DFT results

A Zn atom (bonded to 4 O at 1.95 to 2.07 Å) in InGaZnO4 quenched into the amorphous state at 270 K ps⁻¹ (defect-free, quenched sample 5) was studied in LAK on r2SCAN geometries (remark: such values missed their lab check; a learned potential made the glass), where its nuclear quadrupole coupling constant C_Q of ⁶⁷Zn equals 21.3 MHz.
A Zn atom (bonded to 5 O at 1.93 to 2.21 Å) in amorphous In-Ga-Zn oxide (In:Ga:Zn = 3:2:1) (defect-free, quenched sample 1) was studied in HSE06 on r2SCAN geometries (remark: such values missed their lab check; a learned potential made the glass), where its nuclear quadrupole coupling constant C_Q of ⁶⁷Zn equals -17.3 MHz.
A Zn atom (with a share of the trapped electrons; neighbours O at 1.95, 1.96 and 2.37 Å; nearest metal Zn at 2.58 Å; 3.72 Å from the defect) at an O vacancy holding one H (charge -1; as H on metal; the missing O was bonded to 2 Ga and 2 Zn; nearest metals Ga at 1.8 Å, Ga at 2.2 Å, Zn at 2.4 Å, Zn at 2.6 Å and Zn at 2.9 Å) in amorphous In-Ga-Zn oxide (In:Ga:Zn = 1:3:6) was studied in LAK on r2SCAN geometries (remark: such values missed their lab check; a learned potential made the glass; metals trap two of the electrons, and in HSE06 such forms are almost never as stable as charge +1), where its nuclear quadrupole coupling constant C_Q of ⁶⁷Zn equals 30.0 MHz and its asymmetry ηQ of the quadrupole coupling tensor equals 0.28.
Within LAK on r2SCAN geometries, a Zn atom (bonded to 3 O; to 4 O without the defect; 1.98 Å from the defect) at an O vacancy (charge 0; the missing O was bonded to 1 Ga and 2 Zn; nearest metals Ga at 1.5 Å, Zn at 1.6 Å, Zn at 2.0 Å, Zn at 3.5 Å and Zn at 3.6 Å) in amorphous 1:1:2 indium-gallium-zinc oxide (remark: such values missed their lab check; a learned potential made the glass) is found to have a nuclear quadrupole coupling constant C_Q of ⁶⁷Zn of -19.0 MHz.
Within r2SCAN meta-GGA, a Zn atom (bonded to 4 O; 3.72 Å from the defect) at interstitial H (charge +1; as a hydroxyl; nearest metals Ga at 2.4 Å, Zn at 2.6 Å, In at 2.6 Å, Ga at 3.1 Å and Ga at 3.5 Å) in amorphous In-Ga-Zn oxide (In:Ga:Zn = 1:1:4) (remark: such values missed their lab check; a learned potential made the glass; the sign means little, as η is near 1) is found to have a nuclear quadrupole coupling constant C_Q of ⁶⁷Zn of -22.4 MHz and an asymmetry ηQ of the quadrupole coupling tensor of 1.